Calculated properties

gas-phase dissociation CoMe(CO)3⁺ → CoMe(CO)2⁺ + CO / ωB97M-V//ωB97X-D3(BJ) (remark: not checked against measurements; far from the other functionals; the double hybrid and the other functionals disagree; a ground state's spin is unsure) / dissociation energy (T = 0 K) 1.25 eV
bond cleavage in isolated Mo(PF3)2⁻ giving Mo(PF3) + PF3⁻ / ωB97M-V//ωB97X-D3(BJ) (remark: not checked against measurements; a ground state's spin is unsure) / dissociation energy (T = 0 K) 3.49 eV
gas-phase dissociation BH3(NHMe2)⁺ → BH2(NHMe2) + H⁺ / ωB97M-V//ωB97X-D3(BJ) (remark: not checked against measurements) / dissociation energy (T = 0 K) 8.98 eV
dissociation of gas-phase VO(OH)3⁺ into V(OH)3⁺ and O / ωB97M-V//ωB97X-D3(BJ) (remark: not checked against measurements; unsure, as CCSD(T) disagrees) / dissociation energy (T = 0 K) 2.36 eV
gas-phase dissociation GeCl3(OPh)⁻ → GeCl2(OPh)⁻ + Cl / ωB97M-V//ωB97X-D3(BJ) (remark: not checked against measurements) / dissociation energy (T = 0 K) 1.83 eV
reaction SiH2ClI⁺(g) → SiH2Cl(g) + I⁺(g) / ωB97M-V//ωB97X-D3(BJ) (remark: not checked against measurements) / dissociation energy (T = 0 K) 3.81 eV
gas-phase dissociation Ga(CH2Ph)Cl2⁺ → Ga(CH2Ph)Cl⁺ + Cl / ωB97M-V//ωB97X-D3(BJ) (remark: not checked against measurements) / dissociation energy (T = 0 K) 2.63 eV
reaction SbHCl⁺(g) → SbCl(g) + H⁺(g) / ωB97M-V//ωB97X-D3(BJ) (remark: not checked against measurements) / dissociation energy (T = 0 K) 7.50 eV
gas-phase dissociation WEtCl5⁻ → WCl5⁻ + C2H5 / ωB97M-V//ωB97X-D3(BJ) (remark: not checked against measurements; far from the other functionals) / dissociation energy (T = 0 K) 1.19 eV
GaCl2(OH)⁻(g) → GaCl(OH)(g) + Cl⁻(g) / ωB97M-V//ωB97X-D3(BJ) (remark: not checked against measurements) / dissociation energy (T = 0 K) 2.11 eV
the gas-phase dissociation SiPhF2⁺ → SiF2⁺ + Ph / ωB97M-V//ωB97X-D3(BJ) (remark: not checked against measurements) / dissociation energy (T = 0 K) 5.85 eV
dissociation of gas-phase SiHFI⁺ into SiHI⁺ and F / ωB97M-V//ωB97X-D3(BJ) (remark: not checked against measurements) / dissociation energy (T = 0 K) 6.07 eV
reaction NSi2H6⁺(g, rearranged) → SiH3NSiH2(g) + H⁺(g), parent molecule: disilylaminyl radical / ωB97M-V//ωB97X-D3(BJ) (remark: not checked against measurements) / dissociation energy (T = 0 K) 9.43 eV
loss of NH2 from gas-phase WO2(NH2)2⁺ to form WO2(NH2)⁺ / ωB97M-V//ωB97X-D3(BJ) (remark: not checked against measurements) / dissociation energy (T = 0 K) 3.14 eV
gas-phase dissociation AlH(iPr)⁺ → AlH⁺ + iPr / ωB97M-V//ωB97X-D3(BJ) (remark: not checked against measurements) / dissociation energy (T = 0 K) 3.27 eV
the gas-phase dissociation GaMe2(nPr)⁻ → GaMe(nPr)⁻ + CH3 / ωB97M-V//ωB97X-D3(BJ) (remark: not checked against measurements; the ion is at best metastable) / dissociation energy (T = 0 K) 2.06 eV